First-principles data

a-SiO2 slab carrying 1.4 free OH per nm² of surface, etch step (*O)2Si(OH)2 + H2O(g) → (*O)Si(OH)3 + *OH (H2O breaking the Si-O back bond; once the site has reacted with 1 H2O), initial d(Si-O) = 1.61, 1.63, 1.63, 1.64 Å at the reacting Si, 1.61 Å bond broken, cell area 1.45 nm² | transition-state theory on HSE06-D3(BJ)//r2SCAN+rVV10 (remark: r2SCAN+rVV10 missed its lab check on barriers; one patch of a glass that a learned potential made; one site of one small amorphous model; the surface is metastable, as it has a lower form) | log10 of the rate of crossing the barrier in s⁻¹ (from the gas at 1 Torr, per free site, 250 °C): -8.2 | log10 of the rate of crossing the barrier in s⁻¹ (from the gas at 1 Torr, per free site, 600 °C): -4.2 | log10 of the rate constant of crossing the barrier in s⁻¹ (from the adsorbed state, 25 °C): -15.3 | log10 of the rate constant of crossing the barrier in s⁻¹ (from the adsorbed state, 250 °C): -3.7 | log10 of the rate constant of crossing the barrier in s⁻¹ (from the adsorbed state, 600 °C): 2.5
F-terminated Si(110) (one F per surface Si atom), etch step (*Si)(*SiF)SiF2 + F2(g) → (*Si)SiF3 + *SiF2 (F2 breaking the Si-Si chain bond; once the site has reacted with 1 F2), 1.25 nm² slab model | transition-state theory on HSE06-D3(BJ)//r2SCAN+rVV10 (remark: r2SCAN+rVV10 missed its lab check on barriers; a lower path may exist; for an etchant aimed at that atom, though a free one may go elsewhere) | log10 of the rate of crossing the barrier in s⁻¹ (from the gas at 1 Torr, per free site, 25 °C): 0.5 | log10 of the rate of crossing the barrier in s⁻¹ (from the gas at 1 Torr, per free site, 250 °C): 1.7 | log10 of the rate of crossing the barrier in s⁻¹ (from the gas at 1 Torr, per free site, 600 °C): 2.6
2×1-reconstructed Ge(100) with SH and H sharing each dimer and no alternation of the SH side along the row, reaction S-H* + InMe3 → S-InMe2* + CH4 (first ligand exchange), lateral cell area of 1.28 nm² | transition-state theory on HSE06-D3(BJ)//r2SCAN+rVV10 (remark: r2SCAN+rVV10 missed its lab check on barriers) | log10 of the rate of crossing the barrier in s⁻¹ (from the gas at 1 Torr, per free site, 100 °C): 1.0 | log10 of the rate of crossing the barrier in s⁻¹ (from the gas at 1 Torr, per free site, 200 °C): 0.6 | log10 of the rate of crossing the barrier in s⁻¹ (from the gas at 1 Torr, per free site, 300 °C): 0.4 | log10 of the rate of crossing the barrier in s⁻¹ (from the gas at 1 Torr, per free site, 400 °C): 0.3 | log10 of the rate constant of crossing the barrier in s⁻¹ (from the adsorbed state, 100 °C): 4.3 | log10 of the rate constant of crossing the barrier in s⁻¹ (from the adsorbed state, 200 °C): 6.1
bare α-Al2O3(1-102) slab, etch step CF3I(g) → CF3 (on 1 Al and 1 O) + I (on 2 Al) (CF3I breaking its C-I bond), 1.22 nm² slab model | transition-state theory on r2SCAN+rVV10 (remark: not checked against measurements) | log10 of the rate of crossing the barrier in s⁻¹ (from the gas at 1 Torr, per free site, 250 °C): -8.6 | log10 of the rate of crossing the barrier in s⁻¹ (from the gas at 1 Torr, per free site, 600 °C): -4.6 | log10 of the rate constant of crossing the barrier in s⁻¹ (from the adsorbed state, 25 °C): -15.9 | log10 of the rate constant of crossing the barrier in s⁻¹ (from the adsorbed state, 250 °C): -3.7 | log10 of the rate constant of crossing the barrier in s⁻¹ (from the adsorbed state, 600 °C): 2.9
hydrogen-terminated 4H-SiC(11-20) surface, reaction AlCH3(g) + H* → AlH(CH3)* (insertion in a surface bond) at a surface Si atom, lateral cell size 1.07 nm² | transition-state theory on RPBE//r2SCAN+rVV10 (remark: not checked against measurements) | log10 of the rate of crossing the barrier in s⁻¹ (from the gas at 1 Torr, per free site, 1100 °C): -1.8 | log10 of the rate of crossing the barrier in s⁻¹ (from the gas at 1 Torr, per free site, 1350 °C): -1.0 | log10 of the rate of crossing the barrier in s⁻¹ (from the gas at 1 Torr, per free site, 1600 °C): -0.4
Ge(001)-(2×1):H surface, apart from the reacting sites, reaction Ge2H6(g) → Ge2H5* + H* (dissociative adsorption; Ge2H5 goes to the Ge atom and H to the Sn atom) at the two atoms of one dimer (bare Ge and bare Sn), lateral cell area of 2.56 nm² | transition-state theory on r2SCAN+rVV10 (remark: this method missed its lab check on barriers) | log10 of the rate of crossing the barrier in s⁻¹ (from the gas at 1 Torr, per free site, 300 °C): -0.8 | log10 of the rate of crossing the barrier in s⁻¹ (from the gas at 1 Torr, per free site, 400 °C): -0.4 | log10 of the rate of crossing the barrier in s⁻¹ (from the gas at 1 Torr, per free site, 500 °C): -0.1 | log10 of the rate constant of crossing the barrier in s⁻¹ (from the adsorbed state, 300 °C): 5.8 | log10 of the rate constant of crossing the barrier in s⁻¹ (from the adsorbed state, 400 °C): 6.8 | log10 of the rate constant of crossing the barrier in s⁻¹ (from the adsorbed state, 500 °C): 7.6
β-Si3N4(0001) with 6.0 NH2 and 6.0 NH per nm², reaction Ga-N-H* + AlMe3 → Ga-N-AlMe2* + CH4 (next cycle's ligand exchange; following N-H* + GaMe3 → N-GaMe2* + CH4 and then N-GaMe2* + NH3 → N-GaMe(NH2)* + CH4 and then N-GaMe(NH2)* + NH3 → N-Ga(NH2)2* + CH4; the grafted Ga is bonded to one N and one NH2 of the surface), 1.50 nm² cell | transition-state theory on r2SCAN+rVV10 (remark: this method missed its lab check on barriers) | log10 of the rate of crossing the barrier in s⁻¹ (from the gas at 1 Torr, per free site, 400 °C): 3.0 | log10 of the rate constant of crossing the barrier in s⁻¹ (from the adsorbed state, 100 °C): -5.0 | log10 of the rate constant of crossing the barrier in s⁻¹ (from the adsorbed state, 200 °C): -1.0 | log10 of the rate constant of crossing the barrier in s⁻¹ (from the adsorbed state, 300 °C): 1.6 | log10 of the rate constant of crossing the barrier in s⁻¹ (from the adsorbed state, 400 °C): 3.4
Ga-adatom-stabilized clean GaN(0001)-(2×2) surface, reaction NH2N(CH3)2(g) → NH2* + N(CH3)2* (dissociative adsorption; NH2 goes to the Ga rest atom and N(CH3)2 to the Ga adatom) at an adatom and the nearest rest atom (bare Ga and bare Ga), lateral cell area of 1.05 nm² | transition-state theory on RPBE//r2SCAN+rVV10 (remark: r2SCAN+rVV10 missed its lab check on barriers) | log10 of the rate of crossing the barrier in s⁻¹ (from the gas at 1 Torr, per free site, 700 °C): -0.8 | log10 of the rate of crossing the barrier in s⁻¹ (from the gas at 1 Torr, per free site, 900 °C): -0.3 | log10 of the rate of crossing the barrier in s⁻¹ (from the gas at 1 Torr, per free site, 1100 °C): 0.0 | log10 of the rate constant of crossing the barrier in s⁻¹ (from the adsorbed state, 700 °C): 9.6 | log10 of the rate constant of crossing the barrier in s⁻¹ (from the adsorbed state, 900 °C): 10.3 | log10 of the rate constant of crossing the barrier in s⁻¹ (from the adsorbed state, 1100 °C): 10.7
clean Al(111), reaction Ni(CO)4 → Ni(CO)3* + CO* (dissociative adsorption), lateral cell area of 1.10 nm² | transition-state theory on RPBE//r2SCAN+rVV10 (remark: r2SCAN+rVV10 missed its lab check on barriers; the saddle may be that of another motion; this method's largest rise lies between other states) | log10 of the rate of crossing the barrier in s⁻¹ (from the gas at 1 Torr, per free site, 200 °C): -8.7 | log10 of the rate of crossing the barrier in s⁻¹ (from the gas at 1 Torr, per free site, 300 °C): -7.1 | log10 of the rate of crossing the barrier in s⁻¹ (from the gas at 1 Torr, per free site, 400 °C): -5.9
LaF3(0001), ligand transfer F* + Ga(CH3)3 → CH3* + GaF(CH3)2, which hands CH3 to a top La atom (originally bonded to 9 F), 1.33 nm² cell | transition-state theory on ωB97M-V//r2SCAN+rVV10 (remark: r2SCAN+rVV10 missed its lab check on barriers; a higher saddle may lie on the way; a lower path may exist; the products lie above the transition state) | log10 of the rate of crossing the barrier in s⁻¹ (from the gas at 1 Torr, per free site, 150 °C): -10.6 | log10 of the rate of crossing the barrier in s⁻¹ (from the gas at 1 Torr, per free site, 250 °C): -8.7 | log10 of the rate of crossing the barrier in s⁻¹ (from the gas at 1 Torr, per free site, 350 °C): -7.5 | log10 of the rate constant of crossing the barrier in s⁻¹ (from the adsorbed state, 150 °C): -9.5 | log10 of the rate constant of crossing the barrier in s⁻¹ (from the adsorbed state, 250 °C): -5.4 | log10 of the rate constant of crossing the barrier in s⁻¹ (from the adsorbed state, 350 °C): -2.6
bare m-WO3(001) surface, etch step CHF3(g) → CHF2 (on 1 O) + F (on 1 W) (CHF3 breaking its C-F bond), A = 1.08 nm² per surface cell | transition-state theory on r2SCAN+rVV10 (remark: not checked against measurements; a lower path may exist) | log10 of the rate of crossing the barrier in s⁻¹ (from the gas at 1 Torr, per free site, 25 °C): -17.4 | log10 of the rate of crossing the barrier in s⁻¹ (from the gas at 1 Torr, per free site, 250 °C): -9.5 | log10 of the rate of crossing the barrier in s⁻¹ (from the gas at 1 Torr, per free site, 600 °C): -5.0 | log10 of the rate constant of crossing the barrier in s⁻¹ (from the adsorbed state, 25 °C): -14.9 | log10 of the rate constant of crossing the barrier in s⁻¹ (from the adsorbed state, 250 °C): -3.5 | log10 of the rate constant of crossing the barrier in s⁻¹ (from the adsorbed state, 600 °C): 2.7
InAs(110) surface without adsorbates, reaction H2 → H* + H* (dissociative adsorption), lateral cell area of 1.57 nm² | transition-state theory on ωB97M-V//r2SCAN+rVV10 (remark: r2SCAN+rVV10 missed its lab check on barriers) | log10 of the rate of crossing the barrier in s⁻¹ (from the gas at 1 Torr, per free site, 100 °C): -17.2 | log10 of the rate of crossing the barrier in s⁻¹ (from the gas at 1 Torr, per free site, 200 °C): -12.7 | log10 of the rate of crossing the barrier in s⁻¹ (from the gas at 1 Torr, per free site, 300 °C): -9.8 | log10 of the rate of crossing the barrier in s⁻¹ (from the gas at 1 Torr, per free site, 400 °C): -7.7
otherwise unpassivated GaSb(110) surface, reaction H2(g) + Cl* → H* + HCl(g) (exchange with a surface group; the molecule's H atom bonds to the surface group's Cl atom, and the rest of the molecule stays on the surface) at a surface Ga atom, Sb-H at a neighbouring site, 1.58 nm² periodic surface cell | transition-state theory on r2SCAN+rVV10 (remark: not checked against measurements; the products lie above the transition state) | log10 of the rate of crossing the barrier in s⁻¹ (from the gas at 1 Torr, per free site, 400 °C): -2.9 | log10 of the rate of crossing the barrier in s⁻¹ (from the gas at 1 Torr, per free site, 550 °C): -1.8 | log10 of the rate of crossing the barrier in s⁻¹ (from the gas at 1 Torr, per free site, 700 °C): -1.0
bare GaAs(111)A(2×2) slab, reaction H2S(g) → SH* + H* (dissociative adsorption; SH goes to the Ga atom and H to the As atom) at two bonded surface atoms (bare Ga and bare As), lateral cell area of 1.66 nm² | transition-state theory on r2SCAN+rVV10 (remark: this method missed its lab check on barriers) | log10 of the rate of crossing the barrier in s⁻¹ (from the gas at 1 Torr, per free site, 400 °C): 0.8 | log10 of the rate of crossing the barrier in s⁻¹ (from the gas at 1 Torr, per free site, 550 °C): 1.1 | log10 of the rate of crossing the barrier in s⁻¹ (from the gas at 1 Torr, per free site, 700 °C): 1.4 | log10 of the rate constant of crossing the barrier in s⁻¹ (from the adsorbed state, 400 °C): 7.5 | log10 of the rate constant of crossing the barrier in s⁻¹ (from the adsorbed state, 550 °C): 8.3 | log10 of the rate constant of crossing the barrier in s⁻¹ (from the adsorbed state, 700 °C): 8.9
hydroxylated bixbyite Y2O3(111), OH_br density = 3.1 nm⁻² (br = bridging), reaction O-Y(C5H5)2* + H2O → O-Y(C5H5)(OH)* + CpH (co-reactant's ligand exchange; following O-H* + YCp3 → O-Y(C5H5)2* + CpH; the grafted Y is bonded to one O and one OH of the surface), lateral cell area of 1.94 nm² | transition-state theory on RPBE//r2SCAN+rVV10 (remark: r2SCAN+rVV10 missed its lab check on barriers; the barrier may be largely the molecule's release from another site) | log10 of the rate of crossing the barrier in s⁻¹ (from the gas at 1 Torr, per free site, 200 °C): -0.3 | log10 of the rate of crossing the barrier in s⁻¹ (from the gas at 1 Torr, per free site, 300 °C): 0.2 | log10 of the rate of crossing the barrier in s⁻¹ (from the gas at 1 Torr, per free site, 400 °C): 0.6 | log10 of the rate constant of crossing the barrier in s⁻¹ (from the adsorbed state, 100 °C): 2.9 | log10 of the rate constant of crossing the barrier in s⁻¹ (from the adsorbed state, 200 °C): 5.0 | log10 of the rate constant of crossing the barrier in s⁻¹ (from the adsorbed state, 300 °C): 6.4
bare InN(10-10), reaction GeH4(g) → GeH3* + H* (dissociative adsorption; GeH3 goes to the N atom and H to the In atom) at two top atoms that face each other across a trough (bare In and bare N), lateral cell area of 1.61 nm² | transition-state theory on RPBE//r2SCAN+rVV10 (remark: r2SCAN+rVV10 missed its lab check on barriers) | log10 of the rate of crossing the barrier in s⁻¹ (from the gas at 1 Torr, per free site, 400 °C): -0.4 | log10 of the rate of crossing the barrier in s⁻¹ (from the gas at 1 Torr, per free site, 550 °C): 0.2 | log10 of the rate of crossing the barrier in s⁻¹ (from the gas at 1 Torr, per free site, 700 °C): 0.6